formula	symmetry	case	method	remark	maximum atom-resolved spin moment [Bohr magnetons]
NiWO4	P21/c	(001) surface, 7.5 Å film	HSEsol	-	1.717
silica	P1	niobium atom occupying a silicon lattice site (site 2 of 4), 5% Nb substitution	LDA	doubtful: differences from other cells or methods may come from unequal k-meshes, smearings or other settings	0.730